Computed values

According to MACE-MPA-0 (machine-learned potential), ordered BaSi$_{0.25}$Ge$_{0.75}$ (Cm, no. 8) (-0.8% [010] uniaxial strain) has an energy relative to the unstrained cell of 0.300 meV/atom and a uniaxial stress, positive in tension of -0.363 GPa. According to evGW@r²SCAN, FeGaI$_6$ (Cm, no. 8) (at 1 GPa) has a calculated band gap of 4.1 eV. At the PET-OMat-S (machine-learned potential) level, CaPt$_2$ZnSi (P4/nmm, no. 129) (remark: without LO-TO splitting) shows a top optical phonon of 395 cm-1. At the rev-vdW-DF2 level, ordered Cd$_{0.5}$Mg$_{0.5}$Se (Pmmn, no. 59) shows a median energy of the optical transitions of 3.639 eV. At the r2SCAN meta-GGA level, V$_5$Co$_6$Si (Cmmm, no. 65) shows a net moment of 0.9 μB/atom. According to r2SCAN meta-GGA, TaW$_6$Mo (P4/mmm, no. 123) has a lattice constant a of 4.492 Å, a lattice constant c of 6.374 Å, a density of 17.82 g/cm³ and a mean distance to the nearest neighbour of 2.749 Å. At the GGA-PBEsol level, In2VF6 (C2/m) (no spin) shows a lattice constant a of 6.571 Å, a lattice constant b of 7.429 Å, a lattice constant c of 6.516 Å, a density of 4.453 g/cm³ and a mean distance to the nearest neighbour of 1.990 Å. According to r2SCAN meta-GGA, Ga$_2$ScB$_2$N$_5$ (R3m, no. 160) (at the lattice parameters of Ga$_2$AlB$_2$N$_5$) has a median energy of the optical transitions of 8.742 eV. At the GGA-PBEsol level, Na2UBr6 (Fm-3m) (remark: doubtful) shows a density of states within about 0.2 eV of the Fermi level of 1.102 states/eV per atom and a spin polarisation near the Fermi level of 100 %. At the HISS level, Au$_7$AgCuSn$_3$ (Imm2, no. 44) (under uniaxial strain of +2.4% in the [010] direction, other dimensions fixed) shows a calculated band gap of 0.0 eV. At the AM05 level, Sc$_4$Pd$_5$In (P4/mmm, no. 123) (remark: doubtful: it includes the strain energy of another functional's geometry) shows an energy of formation of -0.8 eV/atom. According to MS0, Cu$_8$Sn$_3$ (C2/m, no. 12) (at the lattice parameters of Ag$_8$Sn$_3$) has a density of states within about 0.4 eV of the Fermi level of 0.313 states/eV per atom.